Computed values

CdZn3O4 (space group P-43m) was studied in WC (remark: doubtful: the gap is so narrow that the bands may be inverted), where its electron effective mass equals 0.06 m_e. Within PBEsol, Hg₂Cd₄S₃TeSe₂ (space group No. 8) (ε_biax = -2.4% in the (001) plane) is found to have a volume of 26.7 Å³/atom. GaCuPt₂ (space group No. 123) (fixed Pt₂CuAl cell) was studied in r²SCAN, where its mean distance to the nearest neighbour equals 2.644 Å and its mean distance from the Ga site to its 12 nearest neighbours equals 2.697 Å. ordered Sn₀.₃₇₅Ge₀.₆₂₅ (space group No. 215) was studied in PBEsol (remark: without LO-TO splitting), where its highest zone-center phonon equals 241 cm-1. Within vdW-DF, CoPt3 (space group Pm-3m) (remark: without LO-TO splitting) is found to have a highest zone-center phonon of 172 cm-1. Within r²SCAN, ordered In₀.₂₅Al₀.₂₅Ga₀.₅Sb₀.₇₅As₀.₂₅ (space group No. 6) is found to have a formation energy of -0.23 eV/atom. Within r²SCAN, BSi₂As (space group No. 122) (remark: doubtful: the gap is so narrow that the bands may be inverted) is found to have an electron effective mass of 0.29 m_e. BaLa2Mn (space group R3m) was studied in PBEsol (remark: without LO-TO splitting), where its highest zone-center phonon equals 128 cm-1. GaInTe₅ (space group No. 36) was studied in revPBE0 (remark: doubtful: it includes the strain energy of another functional's geometry), where its energy of mixing from In2Te5 and Ga2Te5 in the Cc structure equals 9.275 meV/atom. W₃TaSi₈ (space group No. 47) was studied in HSE12s, where its theoretical band gap equals 0.00 eV. In5GaP2Bi4 (space group C2) was studied in PBEsol, where its lowest optical phonon at the zone centre (negative if imaginary) equals 22.68 cm⁻¹. Within HSE06, Rh₅Ag₂ (space group No. 139) is found to have a theoretical band gap of 0.00 eV.